At the TASK level, the (110) surface of AgBO2 (I-42d) (4.9 Å film) shows an IP of 5.16 eV.